{"compound": "the aqueous cleavage of the Si-O bond of Si(OSiH3)(OH)2-OSiH3 (a cluster model of SiO2) by water", "system": "3 further explicit waters, in pure water, associative path", "method": "PBE0-D3(BJ)/SMD//B3LYP-D4", "remark": "this method missed its lab check; in ωB97M-V/SMD it lies below a neighboring minimum, so is no barrier from that side", "Gibbs free energy of the first transition state (Si-O bond formation) relative to the separated reactants at 25 °C [kJ mol⁻¹]": 54.1, "ΔG‡ of TS2 (2 H transfers) measured from the separated reactants at 25 °C [kJ mol⁻¹]": 79.1, "TS3 free energy referenced to the free reactants (H transfer, 25 °C) [kJ mol⁻¹]": 75.9, "ΔG(isolated reactants → Si–O cleavage TS4) at 25 °C [kJ mol⁻¹]": 80.1}
{"compound": "amorphous Si₃N₄ film surface with NH₂ and NH site densities of 4.3 and 4.3 nm⁻², respectively", "system": "reaction N-H* + SiH3(nBu) → N-SiH2(nBu)* + H2 (SiH3(nBu) = butylsilane), cell footprint 1.16 nm², gas pressure set to 10 Pa", "method": "transition-state theory on HSE06-D3(BJ)//r2SCAN+rVV10", "remark": "r2SCAN+rVV10 missed its lab check on sticking probabilities; its edge-sharing tetrahedra may be unusually reactive; one patch of a glass that a learned potential made; the slab has a lower form", "k_B T² d ln k/dT for the reaction from the adsorbed state at 250 °C [eV]": 1.40, "log10[k(250 °C)/s⁻¹] for the adsorbed precursor state reacting": -1.9, "log k_b (base 10, backward reaction, s⁻¹) at 250 °C": -6.7, "log10 of the reactive uptake coefficient at 250 °C": -12.5}